{"formula": "quartz (silica)", "sg": "#154", "case": "substitutional sulfur on the oxygen site complexed with interstitial fluorine, charge +1, C1 symmetry, atom: the defect's F, with 1 S, 7 O and 4 Si as neighbours", "xc": "DFT (r2SCAN)", "highest single-atom vibrational wavenumber with all other atoms frozen [1/cm]": 654, "second-highest vibrational wavenumber from the single-atom partial Hessian (all other atoms frozen) [1/cm]": 310, "ν̃_E (softest axis, all other atoms fixed) [1/cm]": 256}
{"formula": "α-Al2O3", "sg": "R-3c", "case": "C on O's site next to C on O's site, charge 0, C1 symmetry, atom: the other of the defect's two C, with 1 C and 4 Al as neighbours", "xc": "DFT (r2SCAN)", "highest single-atom vibrational wavenumber with all other atoms frozen [1/cm]": 914, "second-highest vibrational wavenumber from the single-atom partial Hessian (all other atoms frozen) [1/cm]": 752, "ν̃_E (softest axis, all other atoms fixed) [1/cm]": 561}
{"formula": "cubic scandium oxide", "sg": "#206", "case": "substitutional aluminum on the scandium site complexed with substitutional fluorine on the oxygen site, charge 0, C1 symmetry, atom: the defect's Al, with 5 O and 1 F as neighbours", "xc": "HSE06 at r2SCAN's lattice", "highest single-atom vibrational wavenumber with all other atoms frozen [1/cm]": 429}
{"formula": "4H-silicon carbide", "case": "substitutional fluorine on the carbon site complexed with substitutional scandium on the silicon site, 4H polytype, charge 0, C1 but nearly Cs symmetry, atom: the defect's F, with 1 Si and 1 Sc as neighbours", "xc": "DFT (r2SCAN)", "highest single-atom vibrational wavenumber with all other atoms frozen [1/cm]": 705, "second-highest vibrational wavenumber from the single-atom partial Hessian (all other atoms frozen) [1/cm]": 283, "ν̃_E (softest axis, all other atoms fixed) [1/cm]": 188}
{"formula": "magnesium oxide (MgO)", "sg": "#225", "case": "substitutional aluminum on the magnesium site complexed with interstitial hydrogen, charge 0, Cs symmetry, atom: the defect's Al, with 6 O as neighbours", "xc": "DFT (r2SCAN)", "highest single-atom vibrational wavenumber with all other atoms frozen [1/cm]": 535, "second-highest vibrational wavenumber from the single-atom partial Hessian (all other atoms frozen) [1/cm]": 371, "ν̃_E (softest axis, all other atoms fixed) [1/cm]": 367}
{"formula": "wurtzite beryllium oxide", "case": "substitutional boron on the beryllium site complexed with substitutional fluorine on the oxygen site, charge +1, Cs symmetry, atom: the defect's B, with 3 O as neighbours", "xc": "PBEsol at r2SCAN's lattice", "highest single-atom vibrational wavenumber with all other atoms frozen [1/cm]": 792}